DFT (r2SCAN) predicts that a (100)-oriented surface of Ta-Ni-Al compound TaNi2Al5 [#139] (7.9 Å film) has a mean distance to the closest neighbouring atom of 2.468 Å, a film thickness measured between the outermost atomic centers of 6.065 Å and a shortest interatomic contact of 2.323 Å.
DFT (r2SCAN) predicts that a (001)-oriented surface of V-Co compound V11Co [#71] (18.4 Å film) has a mean distance to the closest neighbouring atom of 2.482 Å, a film thickness measured between the outermost atomic centers of 16.34 Å and a shortest interatomic contact of 2.412 Å.
hybrid DFT (HSE06) predicts that the (11-20) surface of GaB3N3P [P3m1] (5.8 Å film) has a mean distance to the closest neighbouring atom of 1.554 Å, a film thickness measured between the outermost atomic centers of 5.211 Å and a shortest interatomic contact of 1.398 Å.
r2SCAN+D3(BJ) gives a sheet of GeP [#160] (4 layers) a mean distance to the closest neighbouring atom of 2.334 Å, a thickness between the outermost atoms of 27.68 Å and an average interlayer spacing of 7.708 Å.
DFT (PBEsol) gives a (001)-oriented surface of calcium iron nitride (Ca3FeN3) [#63] (9.9 Å film) a mean distance to the closest neighbouring atom of 2.009 Å, a film thickness measured between the outermost atomic centers of 7.462 Å and a shortest interatomic contact of 1.738 Å.
DFT (r2SCAN) predicts that a (100)-oriented surface of strontium platinum gallium germanide (SrPt2GaGe) [#129] (8.6 Å film) has a mean distance to the closest neighbouring atom of 2.635 Å, a film thickness measured between the outermost atomic centers of 6.807 Å and a shortest interatomic contact of 2.455 Å.
DFT (r2SCAN) gives the (110) surface of ScRhCuAl [F-43m] (6.5 Å film) a mean distance to the closest neighbouring atom of 2.585 Å, a film thickness measured between the outermost atomic centers of 4.653 Å and a shortest interatomic contact of 2.484 Å.
DFT (r2SCAN) gives a (311)-oriented surface of L12 Pt3Sn [#221] (7.2 Å film) a mean distance to the closest neighbouring atom of 2.669 Å, a film thickness measured between the outermost atomic centers of 6.019 Å and a shortest interatomic contact of 2.638 Å.
DFT (PBEsol) predicts that a (110)-oriented surface of Heusler MnFe2Ge (6.0 Å film) (remark: doubtful) has a mean distance to the closest neighbouring atom of 2.390 Å, a film thickness measured between the outermost atomic centers of 4.253 Å and a shortest interatomic contact of 2.343 Å.
DFT (r2SCAN) gives a (110)-oriented surface of Mg-Y-Au-Cu compound MgYAuCu [#216] (7.1 Å film) a mean distance to the closest neighbouring atom of 2.827 Å, a film thickness measured between the outermost atomic centers of 4.900 Å and a shortest interatomic contact of 2.759 Å.
DFT (r2SCAN) gives a (11-20)-oriented surface of NiAs-type ScTe [#194] (10.1 Å film) a mean distance to the closest neighbouring atom of 2.870 Å, a film thickness measured between the outermost atomic centers of 8.659 Å and a shortest interatomic contact of 2.805 Å.
DFT (r2SCAN) gives the (100) surface of YRh2B2C [I4/mmm] (9.4 Å film) a mean distance to the closest neighbouring atom of 1.885 Å, a film thickness measured between the outermost atomic centers of 7.611 Å and a shortest interatomic contact of 1.452 Å.
DFT (PBEsol) predicts that a (001)-oriented surface of cerium scandium silicide (CeScSi) [#139] (7.8 Å film) has a mean distance to the closest neighbouring atom of 2.915 Å, a film thickness measured between the outermost atomic centers of 5.468 Å and a shortest interatomic contact of 2.844 Å.
DFT (r2SCAN) predicts that the (100) surface of VHfTaC3 [I4mm] (4.7 Å film) has a mean distance to the closest neighbouring atom of 2.104 Å, a film thickness measured between the outermost atomic centers of 3.263 Å and a shortest interatomic contact of 1.965 Å.
DFT (PBEsol) gives a (110) film of Ta4Rh (about 10 Å thick ({310} on the underlying cubic axes), with V for the outermost Ta) a mean distance to the closest neighbouring atom of 2.681 Å, a thickness between the outermost atoms of 8.327 Å and a distance from a substituted site to the nearest host atom in the film of 2.601 Å.
DFT (r2SCAN) gives a (001)-oriented surface of Ti-Ag-In compound TiAgIn [#12] (9.6 Å film) (remark: doubtful: a label or description may not fit the structure that was computed) a mean distance to the closest neighbouring atom of 2.823 Å, a film thickness measured between the outermost atomic centers of 7.469 Å and a shortest interatomic contact of 2.690 Å.
hybrid DFT (HSE06) predicts that a (11-20)-oriented surface of Pb3Sn2S2Se3 [#160] (4.2 Å film) has a mean distance to the closest neighbouring atom of 2.706 Å, a film thickness measured between the outermost atomic centers of 2.208 Å and a shortest interatomic contact of 2.622 Å.
DFT (r2SCAN) gives a (010)-oriented surface of Hg3SeTe2 [#44] (6.8 Å film) a mean distance to the closest neighbouring atom of 2.718 Å, a film thickness measured between the outermost atomic centers of 4.942 Å and a shortest interatomic contact of 2.644 Å.
DFT (r2SCAN) predicts that the (101) surface of ScTi2Ga4 [I4/mmm] (12.5 Å film) has a mean distance to the closest neighbouring atom of 2.649 Å, a film thickness measured between the outermost atomic centers of 10.71 Å and a shortest interatomic contact of 2.594 Å.
hybrid DFT (HSE06) predicts that a (010)-oriented surface of niobium vanadium oxide (NbVO5) [#11] (3.7 Å film) has a mean distance to the closest neighbouring atom of 1.715 Å, a film thickness measured between the outermost atomic centers of 2.224 Å and a shortest interatomic contact of 1.570 Å.
DFT (r2SCAN) gives a (10-10)-oriented surface of Sc-Ru-Pt compound Sc3RuPt2 [#164] (11.8 Å film) a mean distance to the closest neighbouring atom of 2.703 Å, a film thickness measured between the outermost atomic centers of 10.52 Å and a shortest interatomic contact of 2.586 Å.
DFT (r2SCAN) gives a (110)-oriented surface of Y-Sc-Au-Ag compound YScAuAg [#99] (7.3 Å film) a mean distance to the closest neighbouring atom of 2.874 Å, a film thickness measured between the outermost atomic centers of 5.131 Å and a shortest interatomic contact of 2.792 Å.
hybrid DFT (HSE06) gives a (001)-oriented surface of YTaN2O [#62] (11.0 Å film) a mean distance to the closest neighbouring atom of 2.018 Å, a film thickness measured between the outermost atomic centers of 10.07 Å and a shortest interatomic contact of 1.866 Å.
DFT (r2SCAN) gives a (110)-oriented surface of Rh-Pd compound Rh3Pd [#123] (5.7 Å film) a mean distance to the closest neighbouring atom of 2.633 Å, a film thickness measured between the outermost atomic centers of 3.857 Å and a shortest interatomic contact of 2.594 Å.
DFT (r2SCAN) gives a (10-10)-oriented surface of lanthanum aluminum telluride (La6AlTe2) [#189] (22.4 Å film) a mean distance to the closest neighbouring atom of 3.238 Å, a film thickness measured between the outermost atomic centers of 20.65 Å and a shortest interatomic contact of 3.087 Å.
DFT (r2SCAN) gives a (11-20)-oriented surface of Co-Ag compound CoAg [#156] (6.7 Å film) a mean distance to the closest neighbouring atom of 2.496 Å, a film thickness measured between the outermost atomic centers of 5.819 Å and a shortest interatomic contact of 2.275 Å.
DFT (PBEsol) gives the Co-Pd-Pt-Mn compound Co2Pd2PtMn4 [#12] (remark: doubtful) a mean distance to the closest neighbouring atom of 2.464 Å.
DFT (PBEsol) gives a (100)-oriented surface of uranium cobalt phosphide (UCoP2) [#129] (5.5 Å film) a mean distance to the closest neighbouring atom of 2.394 Å, a film thickness measured between the outermost atomic centers of 3.760 Å and a shortest interatomic contact of 2.146 Å.
hybrid DFT (HSE06) gives a (010)-oriented surface of cadmium tin zinc oxide (CdSnZnO3) [#11] (4.4 Å film) a mean distance to the closest neighbouring atom of 1.987 Å, a film thickness measured between the outermost atomic centers of 2.535 Å and a shortest interatomic contact of 1.917 Å.
DFT (r2SCAN) predicts that a (100)-oriented surface of titanium silicide (Ti2Si) [#140] (12.2 Å film) has a mean distance to the closest neighbouring atom of 2.547 Å, a film thickness measured between the outermost atomic centers of 10.74 Å and a shortest interatomic contact of 2.459 Å.
DFT (PBEsol) gives a (100) film of Ti-Ir-Au compound TiIrAu (about 13 Å thick (on the ordered crystal's own axes), with Pt for the outermost Au) a mean distance to the closest neighbouring atom of 2.617 Å, a thickness between the outermost atoms of 11.38 Å and a distance from a substituted site to the nearest host atom in the film of 2.650 Å.
DFT (r2SCAN) predicts that a (100)-oriented surface of Nb-W-Mo compound NbW4Mo2 [#42] (7.9 Å film) has a mean distance to the closest neighbouring atom of 2.571 Å, a film thickness measured between the outermost atomic centers of 6.348 Å and a shortest interatomic contact of 2.478 Å.